Simulation summary

formula  space group  case  functional  remark  result
V2HfO7  C2/c  -  r²SCAN  -  ρ 3.87 g/cm3; formation energy with respect to competing phases 52 meV atom⁻¹; cohesive energy E_c 6.42 eV/atom
GaTa2C MAX phase  -  -  r²SCAN  -  elastic shear modulus 121 GPa; Young's modulus 306 GPa
AlLuF6  R-3  (01-12) slab  r²SCAN  -  E_ads of CO (this calculation's functional) -0.40 eV
Cu3NdSe2S  Pnma  -  HSE06+D3  4f levels left out  calculated energy gap 1.51 eV
LiTa3N4  P-3m1  -  r²SCAN  -  heat of formation -1.12 eV/atom
V2P  Pnma  (1 0 1) slab  r²SCAN  -  γ_surf 2.17 J/m²
LiNbO3-type ScFeO3  -  -  PBEsol  the magnetic order is undecided  magnetic moment per atom 0.00 μ_B/atom
Hf8Ba7KN16  Amm2  -  r²SCAN  -  ρ 7.69 g/cm3; formation energy with respect to competing phases 44 meV atom⁻¹; cohesive energy E_c 5.95 eV/atom; Fermi-level density of states 0.32 per eV per atom